Calculated properties

HSEsol gives a Pt substitutional on Ni (Pt_Ni) in Nb₃Ni (Pm3̄n) (1 in every 8 substituted) a DOS near EF (about ±0.4 eV) of 0.805 states/eV per atom. vdW-DF-cx predicts that TaNb₂AlB₈ (P6/mmm) has a DOS near EF (about ±0.4 eV) of 0.249 states/eV per atom. DFT-LDA gives a neutral N vacancy (next to 6 In) in YIn3N4 (Pm-3m) (32-atom cell) a DOS near EF (about ±0.4 eV) of 0.130 states/eV per atom. r2SCAN+SOC predicts that Y2Zn2Al (P4/mbm) has a DOS near EF (about ±0.4 eV) of 0.768 states/eV per atom. r2SCAN+rVV10 gives CaIrInGa₂Al (Pmma) a DOS near EF (about ±0.4 eV) of 0.246 states/eV per atom. DFT (PBEsol) predicts that a Se substitutional on C (Se_C) in Ti₃AlC (R3̄m) (1 in every 7 substituted) has a DOS near EF (about ±0.4 eV) of 0.813 states/eV per atom. DFT (PBEsol) predicts that a neutral Sb-on-Ga antisite defect (Sb_Ga) in Ni₅Ga₂Sb (I4/mmm) (32-atom simulation cell) has a DOS near EF (about ±0.4 eV) of 0.526 states/eV per atom. AM05 gives a Ga substitutional on In (Ga_In) (6-fold site) in Ni₂Ag₂In₅Bi (P3m1) (1 in every 15 substituted) a DOS near EF (about ±0.4 eV) of 0.435 states/eV per atom. DFT (r2SCAN) predicts that a neutral vacancy on the Te sublattice (V_Te) (site 1 of 2) in Sc₆Te₃SeS₂ (C2/m) (36-atom simulation cell) has a DOS near EF (about ±0.4 eV) of 0.512 states/eV per atom. DFT-LDA predicts that Ti4SnSiN2 (P-6m2) has a DOS near EF (about ±0.4 eV) of 0.575 states/eV per atom. DFT (r2SCAN) gives a Nb substitutional on Ta (Nb_Ta) (6-fold site) in Zr₂Ta₄C₅Si (Pm) (1 in every 8 substituted) a DOS near EF (about ±0.4 eV) of 0.293 states/eV per atom. WC gives Ag4Au5Cu (P2/m) a DOS near EF (about ±0.4 eV) of 0.271 states/eV per atom. DFT (r2SCAN) gives a N substitutional on S (N_S) (3-fold site) in Ir₃S₈ (R3̄) (1 in every 24 substituted) a DOS near EF (about ±0.4 eV) of 0.208 states/eV per atom. DFT (r2SCAN) predicts that a neutral vacancy on the B sublattice (V_B) in Nb₂FeB₂ (P4/mbm) (30-atom simulation cell) has a DOS near EF (about ±0.4 eV) of 0.423 states/eV per atom, a spin polarization ratio near the Fermi energy of 7.69 %, a M_tot per cell of 11.41 μ_B and a maximum local spin moment of 2.359 μ_B. hybrid DFT (HSE06) predicts that a neutral Sr-on-Au antisite defect (Sr_Au) in SrPd₃Au₂ (P6/mmm) (36-atom simulation cell) has a DOS near EF (about ±0.4 eV) of 0.279 states/eV per atom. HSE06+D3(BJ) predicts that a La substitutional on Hf (La_Hf) (next to 6 Se) in Hf₂SnSe₄Te₂ (P3m1) (1 in every 8 substituted) has a DOS near EF (about ±0.4 eV) of 0.150 states/eV per atom. mTASK predicts that Ag₅ZnIn (P4/mmm) has a DOS near EF (about ±0.4 eV) of 0.299 states/eV per atom. DFT-LDA gives Ti₃AgS₆ (P3̄1c) a DOS near EF (about ±0.4 eV) of 0.466 states/eV per atom. hybrid DFT (HSE06) gives Ni substituting for Pt (next to 1 Al, 2 Ge, 4 Pt and 4 Sc) in Sc2Pt4AlGe (Amm2) (1 in 12) a DOS near EF (about ±0.4 eV) of 0.219 states/eV per atom. BEEF-vdW gives a K substitutional on Ba (K_Ba) (next to 1 Cu and 3 Ga) in Ba₈CuGa₂ (C2/m) (12.5% K doping) a DOS near EF (about ±0.4 eV) of 1.094 states/eV per atom. DFT-LDA predicts that BaSrSi3 (Amm2) has a DOS near EF (about ±0.4 eV) of 0.487 states/eV per atom. GAM predicts that a P substitutional on N (P_N) in Zr₅Al₃N (P6₃/mcm) (1 in every 4 substituted) has a DOS near EF (about ±0.4 eV) of 0.714 states/eV per atom. DFT-LDA predicts that Ba₂Mg₆SiGe₂ (Amm2) has a DOS near EF (about ±0.4 eV) of 0.392 states/eV per atom. BLYP gives an Au substitutional on Nb (Au_Nb) in Nb₂AlC MAX phase (1 in every 16 substituted) a DOS near EF (about ±0.4 eV) of 0.402 states/eV per atom.